Simulation summary

Calculations on Li₄Al₈Nb₃VN₁₆ (P2₁) with r2SCAN yield a shear modulus G of 78 GPa and a Young's modulus of 197 GPa.
Calculations on Tl₂Pb₃O₄ (C2/c) (temperature: 300) with Boltzmann equation in r2SCAN yield a r2SCAN direction-averaged lattice thermal conductivity κL at room temperature of 0.88 W/mK, a lowest directional κL at room temperature (r2SCAN, phonon BTE) of 0.50 W/mK, a κph anisotropy ratio (max/min, 300 K, r2SCAN-BTE) of 2.52, a mean relative phonon linewidth at room temperature (BTE, r2SCAN) of 6.13 % and a coherence fraction κC/(κP + κC) at room temperature from r2SCAN BTE calculations of 27.41 %.
With r2SCAN, we obtain for chromium dinitride (CrN₂) (P6̄m2) a magnetic moment of 0.00 μB per atom.
Calculations on DyBiO₂Cl₂ (P4mm) with HSE06 (remark: 4f levels left out) yield a calculated E_gap of 3.85 eV.
Calculations on LiMgTi₂TaC₂O₃ (R3m) with phonons alone in PBEsol, at 300 K yield a 300 K mean free path of conduction electrons of 6.7 nm.
With r2SCAN with the coupling to phonons, we obtain for Ra₄PdPt₄Cd (C2/m) an electronic specific heat coefficient γ calculated with r2SCAN of 5.35 mJ/(mol K²).
With r2SCAN+rVV10, we obtain for the (011) face of KBaCu₂Sb₂ (P2₁/c) a γ_surf of 0.67 J/m2.
Calculations on Ti₂BeB₃ (P6/mmm) (spin-orbit: if heavy) with phonons alone in r2SCAN, at 300 K yield a phonon-limited electrical resistivity at room temperature of 10.10 μΩ-cm and an electronic mean free path ℓ at room temperature from r²SCAN, with any spin–orbit coupling correction included of 14.7 nm.